compound	symmetry	theory	remark	Fermi surface area (both spin channels included) [Å⁻²]	Fermi velocity averaged over the Fermi surface [×10⁵ m/s]	DOS at EF [states/(eV atom)]
tetragonal YPd2Si2	I4/mmm, #139	TASK	not checked against measurements	27.0	7.80	0.376
In	I4/mmm	PBEsol	not checked against measurements	41.8	16.5	0.410
cubic RhBe	Pm-3m, #221	r²SCAN + spin-orbit coupling	not checked against measurements	56.2	8.47	0.671
orthorhombic Ni2Si	Pnma, #62	PBEsol	not checked against measurements	27.1	4.34	0.529
Nb2SnC MAX phase	-	TASK	not checked against measurements	26.5	7.61	0.379
LaOs2Si2	I4/mmm	r²SCAN + spin-orbit coupling	not checked against measurements	18.8	5.43	0.427
MgAg2Cd	Fm-3m	PBEsol	not checked against measurements	33.3	14.1	0.265
MAX-phase Ti2AlN	-	PBEsol	not checked against measurements	21.6	4.10	0.473
tetragonal Ru2Al3	I4/mmm, #139	HSE06	not checked against measurements	17.8	7.85	0.194
hexagonal MgAu2Ga	P63/mmc, #194	r2SCAN	not checked against measurements	21.7	12.3	0.209
L12 TaRh3	-	TASK	not checked against measurements	32.1	6.66	0.477
LiCu2Ge	Fm-3m	HSE06	not checked against measurements	32.4	13.2	0.192
L12 Pt3Ag	Pm-3m, #221	PBEsol	not checked against measurements	45.3	5.99	0.883
B2 PdAl	-	HSE06	not checked against measurements	37.8	13.1	0.255
B2 NiAl	-	r²SCAN (VASP)	not checked against measurements	42.0	7.85	0.399
cubic LiAg2Ge	Fm-3m, #225	RPBE	not checked against measurements	23.4	9.66	0.264
orthorhombic Re3B	Cmcm, #63	r2SCAN	not checked against measurements; the lattice has imaginary phonons at 295 K in one or more functionals	32.8	5.16	0.557
L10 TiGa	P4/mmm, #123	RPBE	not checked against measurements	31.1	4.62	0.724
cubic Cu2ScAl	Fm-3m, #225	r2SCAN	not checked against measurements	24.7	6.72	0.366
TaPd2	Immm	HSE06	not checked against measurements	31.6	7.04	0.484
orthorhombic Ga	Cmcm, #63	LAK	not checked against measurements; the lattice has imaginary phonons at 295 K in one or more functionals	41.6	16.8	0.300
hexagonal LiB	P63/mmc, #194	HSE06	not checked against measurements; the lattice has imaginary phonons at 295 K in one or more functionals	16.8	9.47	0.160
CrB-type YSi	-	r2SCAN	not checked against measurements	17.2	5.20	0.476
tetragonal YAu2Si2	I4/mmm, #139	TASK	not checked against measurements	17.1	9.55	0.226
tetragonal Mg2Rh	I4/mmm, #139	r2SCAN	not checked against measurements	23.2	8.32	0.301
cubic Li2AuIn	F-43m, #216	r2SCAN	not checked against measurements	31.0	11.5	0.293
rock-salt TaC	-	PBEsol	not checked against measurements	44.1	9.76	0.309
Heusler Ni2HfAl	-	HSE06	not checked against measurements; this method has a lower state, which isn't used	30.5	5.38	0.514
L12 Mg3In	-	r2SCAN	not checked against measurements	31.7	12.0	0.376
cubic SnP	-	r²SCAN + spin-orbit coupling	not checked against measurements	33.3	14.5	0.306
TiAl3-type HfGa3	-	PBEsol	not checked against measurements	20.5	8.80	0.253
B2 PdBe	Pm-3m, #221	RPBE	not checked against measurements; the lattice has imaginary phonons at 295 K in one or more functionals	38.0	8.05	0.541